Calculated properties

Formula, Symmetry, Case, Functional, Remark, Result
an isolated pair of neutral Rb and Sn atoms, -, "lowest electronic state found, positive if the Sn end is positive", scalar-relativistic r2SCAN, -, dipole moment (2.2 Å apart) -7.31 D; dipole moment (2.4 Å apart) -5.65 D; dipole moment (2.6 Å apart) -7.07 D; dipole moment (2.8 Å apart) -8.08 D
Ge-doped rutile TiO₂ (1 Ge replacing Ti in 8 formula units), -, "(001) epitaxial film at a biaxial misfit strain of 0%, C2/m phase", r2SCAN+rVV10, not checked against measurements, strain energy relative to the stress-free cell 0.0 meV per formula unit; mean in-plane stress (positive if tensile) 0.0 GPa
monoclinic (P21/c) Hf0.5Zr0.5O2 with Te on 6.25% of the cation sites, -, "stress-free, one quasi-random Hf15Zr15Te2O64 cell", r2SCAN+rVV10, -, mean Born effective charge of Te 5.42 e; mean Born effective charge of Hf 5.21 e; mean Born effective charge of Zr 5.29 e; mean Born effective charge of O -2.63 e
adsorbate-free Cu(111), -, "Mo atom (in MoO2; bonded to 2 O, and to 3 Cu of the surface) of the adsorbed product of the step MoO2Cl* → MoO2* + Cl* (earlier: MoO2Cl2 dissociates at its bond to Cl), at a coverage of 1.14/nm²", r2SCAN+rVV10, the product may have lower forms, shortest bond length Mo-O 1.69 Å; longest bond length Mo-O 1.77 Å; shortest bond length Mo-Cu (to the surface) 2.49 Å; longest bond length Mo-Cu (to the surface) 3.02 Å; height above the adsorbate-free surface's top heavy atom 2.0 Å
an O vacancy near the interface of amorphous Al2O3 on amorphous In3GaZn2O8, -, "5.4 Å into the amorphous In3GaZn2O8 from interface 1, at a site bonded to 3 In + 1 Zn", HSE, one site in one model; a nearby site is lower; a lower state of another sort isn't counted; not converged with the cell's size; a charge may be bound only by the small cell; a lower structure may be missing; this method missed its lab check, effective correlation energy U (charge +1) -0.12 eV
bond-breaking step that turns adsorbed SiHCl₂ into adsorbed SiHCl plus chlorine adatom on Co/Si-terminated CoSi₂(110), -, -, RPBE//rev-vdW-DF2, -, activation barrier from the adsorbed reactant 0.40 eV
Rh, Fm-3m, "free-standing 0.76 nm thick (100) film, 4 atomic layers", PBEsol on rescaled r2SCAN geometries, functionals differ widely on its moments, largest atomic magnetic moment 0.00 μB
TaH2, Fm-3m, -, RPBE + Boltzmann transport with electron-phonon scattering, the same calculation in r2SCAN missed its lab check, "phonon-limited resistivity at 295 K 20.9 μΩ cm; electron mean free path at 295 K, as ρλ over the phonon-limited resistivity 3.50 nm"